First-principles data

With ωB97M-V//ωB97X-D3(BJ), we obtain for gaseous CrCp(NH2) (name: amido(cyclopentadienyl)chromium) a Cr(3d) character of the hole left by vertical ionisation of 55 %, a C(2p) character of the hole left by vertical ionisation of 41 % and a r.m.s. radius of the orbital that loses an electron on vertical ionisation of 1.6 Å.